Compound	Space group	Case	Theory	Remark	Substitutional energy [eV]
Co3AsO8	R-3m	Bi substituting for As, 1 in 4	OFR2	doubtful: it includes the strain energy of another functional's geometry	1.9
Pd5InSe	P4/mmm	Br substituting for Se, 1 in 4	r2SCAN-L	doubtful: it includes the strain energy of another functional's geometry	1.3
Zn₄Au₃PdBa₂	P4̄m2, no. 115	Ga-on-Au substitution (4-fold site), substituted fraction x = 1/12	r2SCAN	-	0.6
SrThBr6	-	S substituting for Br (next to 2 Th) in a sheet, 1 in 24	r2SCAN	-	1.9
PtSn₃S₄Se₄	P3m1, no. 156	Ga-on-Sn substitution (site 1 of 3), substituted fraction x = 1/9	PET-MAD-S 1.6 (machine-learned potential)	doubtful: it includes the strain energy of another functional's geometry	0.4
LaYSiO5	Pc	Sb substituting for Si (site 1 of 2), 1 in 4	SevenNet-0 (machine-learned potential)	-	6.0
In4AlPSb4	Cm	Sn substituting for In (site 2 of 4), 1 in 12	r2SCAN+D3(BJ)-ATM	-	1.1
Ir₂LaB₂N	I4/mmm, no. 139	Rh-on-Ir substitution, substituted fraction x = 1/10	HSE06	-	-0.2
purple plague (gold dialuminide)	-	Zn-on-Al substitution, substituted fraction x = 1/16	SCAN	doubtful: it includes the strain energy of another functional's geometry	0.7
Al₂Ga₄PSb₅	P3m1, no. 156	Mg-on-Ga substitution (site 4 of 4), substituted fraction x = 1/12	PET-OMat-S (machine-learned potential)	-	0.2
1T-SiTe2	P-3m1	Sb substituting for Te, 1 in 36	r2SCAN+D3(BJ)	doubtful	0.7
In₆Pd₄Sr	I4̄2m, no. 121	Ag-on-Pd substitution, substituted fraction x = 1/12	PET-OMat-S (machine-learned potential)	-	1.0
NbRhCuIn	F-43m	V substituting for Nb, 1 in 8	MACE-MPA-0+D3(BJ) (machine-learned potential)	-	0.6
chalcostibite CuSbS2	Pnma	As substituting for Cu, 1 in 8	PBEsol	-	2.3
CuAg₂	P3m1, no. 156	Cd-on-Ag substitution (site 3 of 6), substituted fraction x = 1/24	PBEsol	-	-0.2
Al₄GaAsSb₄	R3m, no. 160	Te-on-Sb substitution (site 3 of 4), substituted fraction x = 1/28	r2SCAN	doubtful	-0.1